Crystal	Symmetry	Case	Method	Remark	E_vac − E_VBM [eV]
hexagonal K3Bi	P63/mmc	(0001) surface, 21.7 Å film	DFT-LDA	-	1.77
trigonal Cd₆Se₅Te (101̄0) surface	P31m	13.1 Å thick film	DFT (PBEsol)	-	5.65
monoclinic Ga₂Si₂O₇ (010) surface	P2₁/c	4.7 Å thick film	HSEsol	-	8.63
tetragonal CsLiMgS₂ (100) surface	I4̄m2	4.2 Å thick film	DFT (PBEsol)	-	4.59
KCNS	-	(010) film, about 13 Å thick, with Se for the outermost S	optB88-vdW	-	6.03
celestite (SrSO₄)	-	(001) face, 3.4 Å thick film	DFT (PBEsol)	-	6.77
LiVSi₂O₆ pyroxene (001) surface	-	9.9 Å thick film	r2SCAN meta-GGA	-	5.43
monoclinic NiBi₂F₈	C2/m	isolated sheet, 1L nanosheet	BEEF-vdW	not the ground state	7.66
cubic SrSnF₆ (001) surface	Fm3̄m	4.4 Å thick film	PBEsol+D3(BJ)	-	8.42
AgAt	F-43m	(110) surface, 11.7 Å film	HLE17	doubtful: the cells may differ in a second way, such as a distortion that only some of them made, so their differences needn't come from the stated change	7.21
trigonal RbMgRhCl₆ (112̄0) surface	P312	12.5 Å thick film	r2SCAN meta-GGA	-	6.93
rhombohedral InAlSe₃	R3m	isolated sheet, 1L nanosheet	DFT-LDA	doubtful	6.24
monoclinic Cs₂PaF₇ (001) surface	C2/c	10.4 Å thick film	DFT (PBEsol)	-	7.82
orthorhombic CsHO (010) surface	Pnma	8.6 Å thick film	HSE06 hybrid DFT	-	4.25
orthorhombic Cd₄HgS₄Te (100) surface	Imm2	6.4 Å thick film	r2SCAN+rVV10	-	5.34
hexagonal PbCdSe₂ (101̄0) surface	P6₃mc	7.3 Å thick film	HSE06@PBE	-	5.74
CdCl2-type CdBr2	R-3m	sheet, 5 layers	PBEsol+D3	-	7.27
orthorhombic Sc₂Te₃ (010) surface	Immm	8.7 Å thick film	BEEF-vdW	-	5.31
tetragonal MgBeSn₂As₄ (100) surface	I4̄	11.6 Å thick film	r2SCAN+D3(BJ)	-	4.80
hexagonal In₃P₂As (101̄0) surface	P6₃mc	7.3 Å thick film	mBEEF	-	5.41
tetragonal Pb₂SeTe (100) surface	I4₁/amd	15.7 Å thick film	SCAN+rVV10	-	4.61
tetragonal Mg₂CdZn₂Se₅ (100) surface	I4̄m2	6.2 Å thick film	r2SCAN meta-GGA	-	5.82
orthorhombic SiSn (010) surface	Pnnm	12.7 Å slab, dangling bonds saturated with H	DFT (PBEsol)	-	4.43
Ga4SeS3	C2/m	sheet, 2 layers	r2SCAN+D3(BJ)	-	5.98